First-principles data

With r²SCAN, we obtain for Cr6NiPt (space group Pm-3, No. 200) (remark: doubtful: a missing or small moment may come from starting with too little spin, or none) an E_form of 0.25 eV atom⁻¹.
With GAM, we obtain for Sc2SbTe (space group R-3m, No. 166) an E_form of -0.50 eV atom⁻¹.
Calculations on Ti3GaC2 MAX phase with GGA-PBEsol yield an E_form of -0.89 eV atom⁻¹.
Calculations on SrAgAs (space group Immm, No. 71) with rSCAN (remark: doubtful: it includes the strain energy of another functional's geometry) yield an E_form of -0.75 eV atom⁻¹.